Computed values

1. α-cristobalite SiO2(101) with 4.9 single silanols per nm², C atom (in C3H7Cl2Si; bonded to 2 H, C and Si) of the adsorbed product of the step O-H* + Si(nPr)Cl3 → O-Si(nPr)Cl2* + HCl, coverage 0.61 per nm²: r2SCAN ΔSCF on r2SCAN+rVV10 geometries (remark: its lab check passed, but had no case like this; the product may have lower forms) carbon 1s ionisation energy referred to the adsorbate-free surface's vacuum level after calibration against a single measured line 290.18 eV
2. clean m-HfO2(-111), C atom (in C9H24HfN3; bonded to 3 H and N; C-N 1.48 Å; one of 2 alike) of the adsorbed product of the step Hf(NEtMe)4 → Hf(NEtMe)3* + NEtMe*, coverage 0.76 per nm²: HSE06 ΔSCF on r2SCAN+rVV10 geometries (remark: its lab check passed, but had no case like this; the product may have lower forms) carbon 1s ionisation energy referred to the adsorbate-free surface's vacuum level after calibration against a single measured line 290.78 eV